DFT results

Calculations on KHgFe2I8 (space group P-1, No. 2) with r²SCAN+U+rVV10 yield a ΔEf of -0.5 eV atom⁻¹.